First-principles data

## GaN, (N_i–B_Ga) defect complex, charge 0, spin 1/2, about Cs symmetry, nucleus: N with 1 N at 1.35 Å, 1 B at 1.50 Å and 1 Ga at 2.17 Å, part of the defect and with the most spin
HSE06 results
¹⁴N A-tensor eigenvalue of smallest magnitude: -5.50 MHz
intermediate-magnitude principal value of the ¹⁴N hyperfine tensor: -6.89 MHz
¹⁴N hyperfine A-tensor eigenvalue with the largest absolute value: 93.0 MHz
core spin-polarisation contribution to the ¹⁴N Fermi contact term: -32.9 MHz

## β-Si3N4, N_i, charge 0, spin 1/2, about Cs symmetry, nucleus: N with 1 N at 1.31 Å and 2 Si at 1.68 to 1.83 Å, part of the defect and with the most spin
HSE06 results
¹⁴N A-tensor eigenvalue of smallest magnitude: -10.1 MHz
intermediate-magnitude principal value of the ¹⁴N hyperfine tensor: -10.6 MHz
¹⁴N hyperfine A-tensor eigenvalue with the largest absolute value: 62.0 MHz
core spin-polarisation contribution to the ¹⁴N Fermi contact term: -23.4 MHz